Calculations on a surface Si atom (bonded to 3 N, and to N of the adsorbate; 0.3 Å below the adsorbate-free surface's top heavy atom; one of 2 alike) beside intact adsorbed SiH(NMe2)3 on bare β-Si3N4(0001) (coverage 0.67 per nm²) with HSE06 ΔSCF on r2SCAN+rVV10 geometries (remark: its lab check passed, but had no case like this; the surface is metastable, as it has a lower form; at best metastable, as a reacted form is lower) yield a core-level Si 2p3/2 binding energy (from the vacuum level of the adsorbate-free surface, calibrated to one measured line) of 106.94 eV and a core-level Si 2p3/2 binding-energy shift (relative to the substrate's own line) of 0.13 eV. With PBEsol ΔSCF on r2SCAN+rVV10 geometries, we obtain for a surface Si atom (bonded to 4 Ni and Si, and to N of the adsorbate; 0.1 Å above the adsorbate-free surface's top heavy atom; one of 2 alike) beside intact adsorbed Hf(NEtMe)4 on bare, unpassivated NiSi(010) (space group No. 62, Pnma setting, b shortest) (at a coverage of 0.44/nm²) (remark: its lab check passed, but had no case like this; the thin slab distorts; the surface is metastable, as it has a lower form) a core-level Si 2p3/2 binding energy (from the Fermi level, calibrated to one measured line) of 99.91 eV and a core-level Si 2p3/2 binding-energy shift (relative to the substrate's own line) of 0.15 eV. With r2SCAN ΔSCF on r2SCAN+rVV10 geometries, we obtain for a surface Si atom (bonded to F and 3 Si, and to N of the adsorbate; 1.2 Å below the adsorbate-free surface's top heavy atom) beside intact adsorbed HfCp(NMe2)3 on F-terminated Si(100)-(2×1) (one F per dimer atom) (at a coverage of 0.85/nm²) (remark: its lab check passed, but had no case like this; partly dissociated, with a bond stretched by over 18%; at best metastable, as a reacted form is lower) a core-level Si 2p3/2 binding energy (from the vacuum level of the adsorbate-free surface, calibrated to one measured line) of 106.74 eV, a core-level Si 2p3/2 binding-energy shift (relative to the substrate's own line) of 1.20 eV, an initial-state part of the Si 2p3/2 shift (relative to the substrate's own line) of 0.91 eV and a final-state (screening) part of the Si 2p3/2 shift (relative to the substrate's own line) of 0.29 eV. With HSE06 ΔSCF on r2SCAN+rVV10 geometries, we obtain for a Si atom (bonded to 4 O) of intact adsorbed Si(OEt)4 on dried amorphous SiO2, with strained, exposed Si and 1.4 free OH per nm² (coverage 0.69 per nm²) (remark: its lab check passed, but had no case like this; one small patch, and a learned potential made the glass; the surface is metastable, as it has a lower form; at best metastable, as a reacted form is lower) a core-level Si 2p3/2 binding energy (from the vacuum level of the adsorbate-free surface, calibrated to one measured line) of 109.08 eV and a core-level Si 2p3/2 binding-energy shift (relative to the substrate's own line) of 0.22 eV.